Calculations on Y4SbO16P3 (#1) (nonmagnetic calculation) with r2SCAN meta-GGA yield a V/N of 11.9 Å3/atom.

Calculations on Cd7Hg16Mg8BaS32 (#121) with HSEsol yield a V/N of 24.6 Å3/atom.

With vdW-DF3-opt2, we obtain for CdSb4Te7 (#164) a V/N of 31.7 Å3/atom.

Calculations on CdAg4Pm (#216) with r2SCAN meta-GGA yield a V/N of 20.3 Å3/atom.